Co4CuAgAl2 (space group Cmmm)
functional: HISS
theoretical band-gap energy: 0.00 eV

K4Na4SOSe2 (space group I4mm)
functional: HSE06
theoretical band-gap energy: 2.80 eV

RhPt3 (space group P4/mmm)
functional: r2SCAN
theoretical band-gap energy: 0.00 eV

Hf3Ni6Zn2Ga (space group Immm)
functional: HSEsol
theoretical band-gap energy: 0.00 eV

Sr2MnO2Cl2 (space group I4/mmm)
functional: optB86b-vdW
theoretical band-gap energy: 0.00 eV

ZrTi (space group P-6m2), 3 + 3 superlattice
functional: PBEsol+DMFT
theoretical band-gap energy: 0.00 eV

B2 CoFe (space group Pm-3m)
functional: PBEsol
theoretical band-gap energy: 0.00 eV
measured: CoFe (phase not stated): band gap 0 eV (metallic, no gap)

YRuRhAs2 (space group I-4m2)
functional: vdW-DF2
theoretical band-gap energy: 0.00 eV

LaPtGe3 (space group I4mm), +3% [001] uniaxial strain
functional: HSE12s
theoretical band-gap energy: 0.00 eV

Li2ScGaSe4 (space group I-4)
functional: HSE06
theoretical band-gap energy: 3.23 eV

Ru7Al (space group Fm-3m)
functional: PBEsol+DMFT
theoretical band-gap energy: 0.00 eV

MgPt2Si2 (space group C2/m)
functional: PBEsol
theoretical band-gap energy: 0.00 eV